Calculated properties

InGa2Al2Sb5 (space group I-4m2) by r2SCAN → bulk modulus 53 GPa
Ba3Pd3Zn3AlSi2 (space group Cm) by r2SCAN → lowest optical phonon at the zone centre (negative if imaginary) 42.39 cm⁻¹
HfPdNi2Ge2 (space group P4mm) by vdW-DF2 (remark: doubtful: it includes the strain energy of another functional's geometry) → formation energy -0.21 eV/atom
MgZn3S2Te2 (space group C2), +0.8% uniaxial strain along [100] by r2SCAN (remark: without LO-TO splitting) → highest zone-center phonon 348 cm-1
CaC2N2Se2 (space group C2/c), uniaxial [010] strain of +2.4% by HSE06 → longest distance from N to its first shell of neighbours 1.171 Å
MgCdZn2S4 (space group P-42m) by r2SCAN → volume 21.7 Å³/atom
ZrTaC (space group R3m), on the lattice of TiTaC by PBEsol (remark: without LO-TO splitting) → highest zone-center phonon 726 cm-1
Ba2CaTaSe6 (space group C2/m) by PBEsol → formation energy -1.39 eV/atom
SmSb2O4Br (space group P4/mmm) by PBEsol → magnetic moment 0.62 μB/atom
K2AlH5 (space group P4/mmm) by HSE06 → bulk modulus 21 GPa
SrMg2PtCd (space group I4mm) by PET-OMat-S (machine-learned potential) → lowest optical phonon at the zone centre (negative if imaginary) 64.32 cm⁻¹
Mn2FeZn (space group F-43m) by PBEsol (remark: doubtful) → density of states within about 0.2 eV of the Fermi level 0.971 states/eV per atom, mean Fermi velocity 1.445 10⁵ m/s, shear modulus (Hill average) 59.27 GPa, Young's modulus (Hill average) 158.6 GPa, elastic constant C11 187.1 GPa, elastic constant C12 150.8 GPa